Calculated properties

At the CCSD(T)//ωB97X-D3(BJ) level, the gas-phase ion-pair formation e⁻ + SiMe3(OiPr) → SiMe2(OiPr)⁺ + CH3⁻ + e⁻ (remark: not checked against measurements) shows a thermodynamic energy threshold E_thr at 0 K of 9.78 eV.
At the B2GP-PLYP-D3(BJ)//ωB97X-D3(BJ) level, the gas-phase dissociative ionization e⁻ + PtCpMe3 → PtCpMe2 + CH3⁺ + 2 e⁻ (remark: not checked against measurements) shows a thermodynamic energy threshold E_thr at 0 K of 12.08 eV.
At the r2SCAN-D4//ωB97X-D3(BJ) level, the gas-phase ion-pair formation e⁻ + PdCpH → PdH⁺ + Cp⁻ + e⁻ (remark: not checked against measurements) shows a thermodynamic energy threshold E_thr at 0 K of 9.28 eV.
According to PBE0-D3(BJ)//ωB97X-D3(BJ), the gas-phase dissociative electron attachment e⁻ + S(OH)(OtBu) → S(OH) + OtBu⁻ (remark: not checked against measurements) has a thermodynamic energy threshold E_thr at 0 K of 1.03 eV.
According to PBE0-D3(BJ)//ωB97X-D3(BJ), the gas-phase dissociative ionization e⁻ + BMe(NMe2)2 → BMe(NMe2) + NMe2⁺ (rearranged) + 2 e⁻ (remark: not checked against measurements) has a thermodynamic energy threshold E_thr at 0 K of 10.33 eV.
According to ωB97M-V//ωB97X-D3(BJ), the gas-phase ion-pair formation e⁻ + Pt(CO)3(PMe3) → Pt(CO)2(PMe3)⁻ + CO⁺ + e⁻ (remark: not checked against measurements) has a thermodynamic energy threshold E_thr at 0 K of 14.49 eV.
According to B2GP-PLYP-D3(BJ)//ωB97X-D3(BJ), the gas-phase dissociative ionization e⁻ + YCp2H → YCp2⁺ + H + 2 e⁻ (remark: not checked against measurements) has a thermodynamic energy threshold E_thr at 0 K of 7.85 eV.
According to r2SCAN-D4//ωB97X-D3(BJ), the gas-phase dissociative electron attachment e⁻ + La(NEtMe)2(OH) → La(NEtMe)(OH) + NEtMe⁻ (remark: not checked against measurements) has a thermodynamic energy threshold E_thr at 0 K of 2.60 eV.
At the PBE0-D3(BJ)//ωB97X-D3(BJ) level, the gas-phase ion-pair formation e⁻ + PdMe2(PMe3) → PdMe2⁻ + PMe3⁺ + e⁻ (remark: not checked against measurements) shows a thermodynamic energy threshold E_thr at 0 K of 8.24 eV.
At the B2GP-PLYP-D3(BJ)//ωB97X-D3(BJ) level, the gas-phase dissociative ionization e⁻ + GaCl2(iPr-amd) → GaCl2⁺ + iPr-amd + 2 e⁻ (iPr-amd: N,N'-diisopropylacetamidinato) (remark: not checked against measurements) shows a thermodynamic energy threshold E_thr at 0 K of 12.63 eV.
According to B2GP-PLYP-D3(BJ)//ωB97X-D3(BJ), the gas-phase dissociative electron attachment e⁻ + Cu(OH)(iPr-amd) → Cu(OH) + iPr-amd⁻ (iPr-amd: N,N'-diisopropylacetamidinato) (remark: not checked against measurements) has a thermodynamic energy threshold E_thr at 0 K of 0.37 eV.
At the r2SCAN-D4//ωB97X-D3(BJ) level, the gas-phase dissociative ionization e⁻ + Sc(iPr)Cl2 → Sc(iPr)Cl⁺ + Cl + 2 e⁻ (remark: not checked against measurements) shows a thermodynamic energy threshold E_thr at 0 K of 11.13 eV.
According to CCSD(T)//ωB97X-D3(BJ), the gas-phase dissociative electron attachment e⁻ + Co(NH2)(chd) → Co(NH2)⁻ + chd (chd: 1,3-cyclohexadiene) (remark: not checked against measurements; a ground state's spin is unsure; spin-contaminated) has a thermodynamic energy threshold E_thr at 0 K of 1.15 eV.
According to PBE0-D3(BJ)//ωB97X-D3(BJ), the gas-phase dissociative electron attachment e⁻ + Pd(NH2)(hfac) → Pd(hfac)⁻ + NH2 (hfac: hexafluoroacetylacetonato) (remark: not checked against measurements) has a thermodynamic energy threshold E_thr at 0 K of 0.31 eV.
At the CCSD(T)//ωB97X-D3(BJ) level, the gas-phase dissociative ionization e⁻ + AlCl2(OtBu) → AlCl(OtBu) + Cl⁺ + 2 e⁻ (remark: not checked against measurements) shows a thermodynamic energy threshold E_thr at 0 K of 17.95 eV.
According to PBE0-D3(BJ)//ωB97X-D3(BJ), the gas-phase dissociative electron attachment e⁻ + BMe2(hfac) → BMe2⁻ + hfac (hfac: hexafluoroacetylacetonato) (remark: not checked against measurements) has a thermodynamic energy threshold E_thr at 0 K of 5.63 eV.
According to B2GP-PLYP-D3(BJ)//ωB97X-D3(BJ), the gas-phase dissociative ionization e⁻ + V(NtBu)Cl3 → V(NtBu)Cl2 + Cl⁺ + 2 e⁻ (remark: not checked against measurements; the double hybrid and the other functionals disagree; spin-contaminated) has a thermodynamic energy threshold E_thr at 0 K of 17.71 eV.
According to CCSD(T)//ωB97X-D3(BJ), the gas-phase dissociative electron attachment e⁻ + BMe3(SMe2) → BMe2(SMe2) + CH3⁻ (remark: not checked against measurements) has a thermodynamic energy threshold E_thr at 0 K of 3.76 eV.
According to PBE0-D3(BJ)//ωB97X-D3(BJ), the gas-phase ion-pair formation e⁻ + MnCp(CO)(N2) → Mn(CO)(N2)⁺ + Cp⁻ + e⁻ (remark: not checked against measurements; a ground state's spin is unsure) has a thermodynamic energy threshold E_thr at 0 K of 7.91 eV.
At the B2GP-PLYP-D3(BJ)//ωB97X-D3(BJ) level, the gas-phase ion-pair formation e⁻ + NbCl5(OMe2) → NbCl5⁻ + Me2O⁺ + e⁻ (remark: not checked against measurements) shows a thermodynamic energy threshold E_thr at 0 K of 7.58 eV.
At the PBE0-D3(BJ)//ωB97X-D3(BJ) level, the gas-phase dissociative electron attachment e⁻ + Cu(nacnac)(OH2) → Cu(OH2)⁻ (as loosely held pieces) + nacnac (nacnac: N,N'-dimethyl-2,4-pentanediiminato) (remark: not checked against measurements) shows a thermodynamic energy threshold E_thr at 0 K of 2.17 eV.
According to r2SCAN-D4//ωB97X-D3(BJ), the gas-phase dissociative electron attachment e⁻ + Cr(CO)4(NCMe) → Cr(CO)3(NCMe)⁻ + CO (NCMe: acetonitrile) (remark: not checked against measurements; the double hybrid and the other functionals disagree) has a thermodynamic energy threshold E_thr at 0 K of -0.42 eV.
At the ωB97M-V//ωB97X-D3(BJ) level, the gas-phase dissociative electron attachment e⁻ + Sc(SMe)3 → Sc(SMe)2 + SMe⁻ (remark: not checked against measurements) shows a thermodynamic energy threshold E_thr at 0 K of 1.92 eV.
At the PBE0-D3(BJ)//ωB97X-D3(BJ) level, the gas-phase dissociative ionization e⁻ + In(NMe2)3 → In(NMe2)2 + NMe2⁺ (rearranged) + 2 e⁻ (remark: not checked against measurements) shows a thermodynamic energy threshold E_thr at 0 K of 8.02 eV.
According to ωB97M-V//ωB97X-D3(BJ), the gas-phase ion-pair formation e⁻ + BMe2(CH2SiMe3) → BMe(CH2SiMe3)⁺ + CH3⁻ + e⁻ (remark: not checked against measurements) has a thermodynamic energy threshold E_thr at 0 K of 9.72 eV.
According to B2GP-PLYP-D3(BJ)//ωB97X-D3(BJ), the gas-phase dissociative electron attachment e⁻ + WF6(thf) → WF5(thf) + F⁻ (thf: tetrahydrofuran) (remark: not checked against measurements) has a thermodynamic energy threshold E_thr at 0 K of 0.38 eV.
At the r2SCAN-D4//ωB97X-D3(BJ) level, the gas-phase dissociative ionization e⁻ + Fe(chd)(CO)3 → Fe(chd)(CO)2⁺ + CO + 2 e⁻ (chd: 1,3-cyclohexadiene) (remark: not checked against measurements; the double hybrid and the other functionals disagree) shows a thermodynamic energy threshold E_thr at 0 K of 8.77 eV.
According to PBE0-D3(BJ)//ωB97X-D3(BJ), the gas-phase ion-pair formation e⁻ + WCl5(SMe) → WCl5⁻ + SMe⁺ (rearranged) + e⁻ (remark: not checked against measurements) has a thermodynamic energy threshold E_thr at 0 K of 6.16 eV.
At the PBE0-D3(BJ)//ωB97X-D3(BJ) level, the gas-phase dissociative electron attachment e⁻ + Ga(NH2)(NHtBu)2 → Ga(NHtBu)2⁻ + NH2 (remark: not checked against measurements) shows a thermodynamic energy threshold E_thr at 0 K of 2.14 eV.
According to r2SCAN-D4//ωB97X-D3(BJ), the gas-phase dissociative electron attachment e⁻ + SbH2(NHtBu) → SbH2⁻ + NHtBu (remark: not checked against measurements) has a thermodynamic energy threshold E_thr at 0 K of 0.83 eV.
According to PBE0-D3(BJ)//ωB97X-D3(BJ), the gas-phase dissociative ionization e⁻ + TaCl4(Me-amd) → TaCl4⁺ + Me-amd + 2 e⁻ (Me-amd: N,N'-dimethylacetamidinato) (remark: not checked against measurements) has a thermodynamic energy threshold E_thr at 0 K of 11.13 eV.
According to CCSD(T)//ωB97X-D3(BJ), the gas-phase dissociative ionization e⁻ + GaMe(Me-amd) → Ga(Me-amd) + CH3⁺ + 2 e⁻ (Me-amd: N,N'-dimethylacetamidinato) (remark: not checked against measurements) has a thermodynamic energy threshold E_thr at 0 K of 11.10 eV.